Simulation summary

the gas-phase dissociative electron attachment e⁻ + CoCp → Co⁻ + Cp
functional: B2GP-PLYP-D3(BJ)//ωB97X-D3(BJ)
remark: not checked against measurements
thermochemical threshold energy at 0 K: 2.12 eV

gas-phase dissociative electron attachment e⁻ + Mo(NtBu)2(NMe2)2 → Mo(NtBu)(NMe2)2⁻ + NtBu
functional: ωB97M-V//ωB97X-D3(BJ)
remark: not checked against measurements
thermochemical threshold energy at 0 K: 4.05 eV

gas-phase ion-pair formation e⁻ + GeMe2(NH2) → GeMe2⁺ + NH2⁻ + e⁻
functional: r2SCAN-D4//ωB97X-D3(BJ)
remark: not checked against measurements
thermochemical threshold energy at 0 K: 9.78 eV

the gas-phase dissociative ionization e⁻ + SiHBrI2 → SiBrI2 + H⁺ + 2 e⁻
functional: PBE0-D3(BJ)//ωB97X-D3(BJ)
remark: not checked against measurements
thermochemical threshold energy at 0 K: 17.02 eV